- Al₅N₂As₃ in Imm2: PBEsol (remark: without LO-TO splitting) top optical phonon 682 cm-1
- In2Al2PAs3 in R3m: LDA theoretical band gap 0.8 eV
- galena (PbS), +3% shear, axes [110] and [001]: mBEEF theoretical smallest direct gap 0.775 eV; vs experiment: unstrained PbS (rocksalt, Fm-3m): smallest direct gap = 0.41 eV (300 K)
- TiWSSe₃ in P3m1: BEEF-vdW density of states within about 0.2 eV of the Fermi level 0.347 states/eV per atom
- ordered RbCd₀.₅Zn₀.₅F₃ in Fm-3m: r²SCAN theoretical smallest direct gap 4.084 eV
- Fe₂CrCSn in P4/mmm, ε_[001] = -1.5%, uniaxial: PBEsol net moment 0.6 μB/atom
- Ti3Ta2NbC6 in P-3m1: mBEEF theoretical band gap 0.0 eV
- silver manganese indium telluride AgMnInTe₃ in P1, +3% equibiaxial strain in (100): r²SCAN+rVV10 theoretical band gap 0.7 eV
- Sn₂PtS₃Se₃ in Cm, under 2 GPa pressure: r²SCAN+rVV10 (remark: without LO-TO splitting) top optical phonon 335 cm-1
- ordered CdSe₀.₆Te₀.₄ in Imm2, -0.8% equibiaxial strain in (010): HSE06 lowest optical phonon at the zone centre (negative if imaginary) 32.36 cm⁻¹
- Au5Ag in P-62m: r²SCAN density of states within about 0.2 eV of the Fermi level 0.268 states/eV per atom
- cesium lutetium oxide CsLuO₂ in P6₃/mmc, keeping the RbLuO₂ lattice: LDA mean electronic relative permittivity 4.478, long-wavelength refractive index (mean over directions) 2.116, birefringence (extraordinary less ordinary index) -0.062
- Nb₂TiSiC₄ in P3m1: HSE06 elastic constant C33 350.6 GPa, elastic constant C44 55.43 GPa, Poisson's ratio (Hill average) 0.328, longitudinal speed of sound in a polycrystal 7.799 km/s, transverse speed of sound in a polycrystal 3.950 km/s, elastic Debye temperature 563.4 K
- ordered Cs₀.₅Rb₀.₅PF₄ in C2: r²SCAN static permittivity 6
- NaGeP in R3m: SCAN theoretical band gap 0.9 eV
- Ga2PSb in R3m, -2.4% biaxial strain in the (0001) plane: revPBE0+SOC volume 24 Å³/atom